DFT results

GAM predicts that chlorine incorporated on the nitrogen sublattice in C₅N₃Zr₈ [R3̄m] (1 of 6 replaced) has a density of states within about 0.4 eV of the Fermi level of 0.278 states/eV per atom. DFT-PBEsol predicts that Sc5ZrSb6 [C2/m] has a lowest optical phonon at the zone centre (negative if imaginary) of 61.83 cm⁻¹. DFT-PBEsol gives C₄FeSc₃(100) surface [Immm] (5.0 Å slab) a surface energy of 2.46 J/m2. DFT-PBEsol gives neutral antisite lanthanum on the yttrium sublattice in BC₂LaY [I4mm] (pure-element reservoirs, 25-atom supercell) a formation energy of 0.21 eV.